Simulation summary

DFT (r2SCAN) predicts that a Bi_{Si} center in B2 iron monosilicide (site fraction 1/16) has a substitutional energy of 6.5 eV.